Calculated properties

At the PBEsol+DMFT level, TaRu3 [Pm-3m] shows a maximum PM-phase persistent d-shell moment of 0.139 μB, a maximum short-time (τ = 0) d-shell moment of 1.548 μB and a mass enhancement factor of 1.194. At the optB88-vdW level, In2HfBr6 [C2/m] (remark: doubtful) shows an effective mass of electrons of 1.44 m0. According to SevenNet-l3i5 (machine-learned potential), tetragonal strontium carbide (biaxial ε∥ = +1.2%, (110) plane) has an elastic strain energy of 2.241 meV atom⁻¹ and a ⟨σ∥⟩ (tension positive) of 1.504 GPa. According to PBEsol, Pb3GeO4 [I4mm] (remark: doubtful: it relaxed to a cell whose proportions differ from the given one's by over 8%) has a lowest optical-branch frequency at the BZ center (negative for an imaginary mode) of 66.40 cm⁻¹. At the r2SCAN level, Sc2S3 (scandium(III) sulfide) [R-3c] (biaxial ε∥ = +1.6%, (11-20) plane) (remark: without LO-TO splitting) shows an ω_max(Γ) of 342 cm⁻¹. At the PBEsol level, Ga3Al3N4As2 [P3m1] (remark: without LO-TO splitting) shows an ω_max(Γ) of 703 cm⁻¹. According to PBEsol+D3(BJ), chalcopyrite GaAlAs2 (remark: doubtful: it includes the strain energy of another functional's geometry) has a formation energy per atom of -0.31 eV atom⁻¹. At the HSE06 level, Pd3Zn [R-3m] shows a calculated energy gap of 0.00 eV. According to HSE06, LuSi (lutetium monosilicide) [Cmcm] (lattice parameters set to HfSi values) (remark: doubtful) has an avg. Fermi velocity vF of 5.555 10⁵ m/s. At the HSE06 level, NaNbSe3 [R-3] shows a calculated energy gap of 1.59 eV. At the WC level, SrMgZn2Ga [Imm2] shows a calculated energy gap of 0.00 eV. According to r2SCAN, Ti4Fe [I4/m] (at 6 GPa) has a density of electronic states g(E) within roughly 0.2 eV on either side of the Fermi level of 1.160 states/eV per atom. At the PBEsol level, Mg2Hg5STe6 [R3m] (remark: without LO-TO splitting) shows an ω_max(Γ) of 349 cm⁻¹. At the WC level, Be2SSe [I-42d] (under 8 GPa pressure) shows a calculated energy gap of 3.44 eV. At the optB88-vdW level, NaAg2InCl6 [R3] (ε_biax = -4.5% in the (0001) plane, all other strains zero) shows a calculated energy gap of 1.93 eV. According to MACE-MPA-0 (machine-learned potential), Pb4STe3 [C2/m] (ε_[010] = +1.5%, uniaxial) has a V/N of 33.4 Å³/atom.